Calculated properties

Mn₃Cr₃B₈ in Pmm2, No. 25 by r²SCAN → n(Cr 3d) per atom summed over filled states 5.2, centre of gravity of the occupied Cr 3d states with respect to the Fermi energy -2.86 eV, n(Mn 3d) per atom summed over filled states 5.7, centre of gravity of the occupied Mn 3d states with respect to the Fermi energy -3.10 eV, n(B 2p) per atom summed over filled states 2.6, centre of gravity of the occupied B 2p states with respect to the Fermi energy -5.82 eV
C₈H₈F₄I₂N₂ in P2₁/c, No. 14 by r2SCAN+rVV10 → n(C 2p) per atom summed over filled states 2.6, carbon 2p band centre (filled states only, valence band top at zero) -4.75 eV, n(H 1s) per atom summed over filled states 0.7, hydrogen 1s band centre (filled states only, valence band top at zero) -4.57 eV, n(N 2p) per atom summed over filled states 3.6, nitrogen 2p band centre (filled states only, valence band top at zero) -2.51 eV
InPbNaTe₃ in P2₁/m, No. 11 by r2SCAN+rVV10 → n(Pb 6s) per atom summed over filled states 1.9, lead 6s band centre (filled states only, valence band top at zero) -7.29 eV, n(Pb 6p) per atom summed over filled states 1.8, n(In 5s) per atom summed over filled states 1.1, indium 5s band centre (filled states only, valence band top at zero) -6.18 eV, n(In 5p) per atom summed over filled states 1.7
Ba2InGaSe5 in Cmc21 by r2SCAN+rVV10 → n(Ba 5p) per atom summed over filled states 6.0, barium 5p band centre (filled states only, valence band top at zero) -12.14 eV, n(In 5s) per atom summed over filled states 1.0, indium 5s band centre (filled states only, valence band top at zero) -5.43 eV, n(In 5p) per atom summed over filled states 1.6, n(Ga 4s) per atom summed over filled states 1.0
BaCo₂As₂O₈ in P-1, No. 2 by r2SCAN+U → n(As 4p) per atom summed over filled states 1.2, arsenic 4p band centre (filled states only, valence band top at zero) -5.22 eV, n(O 2p) per atom summed over filled states 5.1, oxygen 2p band centre (filled states only, valence band top at zero) -2.97 eV
RuAg₂CsBr₈ in P-1, No. 2 by r2SCAN+rVV10 → n(Cs 5p) per atom summed over filled states 6.0, centre of gravity of the occupied Cs 5p states with respect to the Fermi energy -7.21 eV, n(Ag 4d) per atom summed over filled states 9.8, centre of gravity of the occupied Ag 4d states with respect to the Fermi energy -2.56 eV, n(Ru 4d) per atom summed over filled states 6.5, centre of gravity of the occupied Ru 4d states with respect to the Fermi energy -3.36 eV
Ti2NbN in R-3m by r²SCAN → n(Ti 3d) per atom summed over filled states 2.7, centre of gravity of the occupied Ti 3d states with respect to the Fermi energy -2.15 eV, n(Nb 4d) per atom summed over filled states 4.3, centre of gravity of the occupied Nb 4d states with respect to the Fermi energy -1.54 eV, n(N 2p) per atom summed over filled states 4.1, centre of gravity of the occupied N 2p states with respect to the Fermi energy -5.35 eV
ReRb₆P₄ in P6₃mc, No. 186 by r2SCAN+rVV10 → n(Rb 4p) per atom summed over filled states 6.0, centre of gravity of the occupied Rb 4p states with respect to the Fermi energy -12.89 eV, n(Re 5d) per atom summed over filled states 5.8, centre of gravity of the occupied Re 5d states with respect to the Fermi energy -3.88 eV, n(P 3p) per atom summed over filled states 4.2, centre of gravity of the occupied P 3p states with respect to the Fermi energy -2.61 eV
ZnRhTeO6 in P-31c by r²SCAN → n(Te 5p) per atom summed over filled states 1.2, centre of gravity of the occupied Te 5p states with respect to the Fermi energy -6.44 eV, n(O 2p) per atom summed over filled states 5.0, centre of gravity of the occupied O 2p states with respect to the Fermi energy -3.76 eV
PdTcZr₂ in Fm-3m, No. 225 by r²SCAN → n(Zr 4d) per atom summed over filled states 2.9, centre of gravity of the occupied Zr 4d states with respect to the Fermi energy -2.57 eV, n(Tc 4d) per atom summed over filled states 6.3, centre of gravity of the occupied Tc 4d states with respect to the Fermi energy -2.04 eV, n(Pd 4d) per atom summed over filled states 9.2, centre of gravity of the occupied Pd 4d states with respect to the Fermi energy -4.07 eV
YScAg2Ge2 in P3m1 by r²SCAN → n(Ge 4s) per atom summed over filled states 1.5, centre of gravity of the occupied Ge 4s states with respect to the Fermi energy -9.26 eV, n(Ge 4p) per atom summed over filled states 3.4, centre of gravity of the occupied Ge 4p states with respect to the Fermi energy -3.02 eV
MnPd3Pt2 in Cmmm by r²SCAN → n(Mn 3d) per atom summed over filled states 5.4, centre of gravity of the occupied Mn 3d states with respect to the Fermi energy -2.85 eV, n(Pd 4d) per atom summed over filled states 9.3, centre of gravity of the occupied Pd 4d states with respect to the Fermi energy -2.86 eV, n(Pt 5d) per atom summed over filled states 9.0, centre of gravity of the occupied Pt 5d states with respect to the Fermi energy -3.02 eV